formula & space group & case & functional & result \\
\hline
hcp rhenium & - & - & DFT (LDA) & density of states within about 0.4 eV of the Fermi energy 0.833 states/eV per atom \\
hP12-tungsten diboride & - & - & PW91 & density of states within about 0.4 eV of the Fermi energy 0.282 states/eV per atom \\
Fe2Co3Ni3 & Pmmm & Mn substituting for Ni (site 3 of 3), 16.7% Mn & WC & density of states within about 0.4 eV of the Fermi energy 1.022 states/eV per atom; spin polarisation of the electronic states near the Fermi level -36.27 %; total spin moment ms of the cell 26.08 μ_B; maximum atom-resolved spin moment 2.871 μ_B \\
TaGaP & P-62m & As substituting for P (next to 3 Ga and 6 Ta), 16.7% As & DFT-PBE & density of states within about 0.4 eV of the Fermi energy 0.480 states/eV per atom \\